Within r2SCAN, Mo₆AlPt [P4̄m2, #115] (2 + 2 superlattice) is found to have an electronic density of states near the Fermi level (within about 0.4 eV) of 0.743 states/eV per atom.

Within r2SCAN-L, Cr₄Ga [I4/m, #87] is found to have an electronic density of states near the Fermi level (within about 0.4 eV) of 0.694 states/eV per atom.

Rh₃Ir [I4/mmm, #139] was studied in rSCAN, where its electronic density of states near the Fermi level (within about 0.4 eV) equals 1.208 states/eV per atom.

Within LDA, Sc₃Zr [P2₁/m, #11] (remark: doubtful: the average over energy may be far from the value at the Fermi level itself, and can even change the other way) is found to have an electronic density of states near the Fermi level (within about 0.4 eV) of 1.574 states/eV per atom.

Within AM05, LaSc3As2P2 [Cmmm] (1 + 1 superlattice) is found to have an electronic density of states near the Fermi level (within about 0.4 eV) of 0.163 states/eV per atom.

V₂IrRh [Cmmm, #65] (2 + 2 superlattice) was studied in PBEsol, where its electronic density of states near the Fermi level (within about 0.4 eV) equals 0.823 states/eV per atom.

Cu₂Al₃ [P3̄m1, #164] was studied in rev-vdW-DF2, where its electronic density of states near the Fermi level (within about 0.4 eV) equals 0.261 states/eV per atom.

Ti₄Mo [I4/m, #87] was studied in MGGAC, where its electronic density of states near the Fermi level (within about 0.4 eV) equals 1.348 states/eV per atom.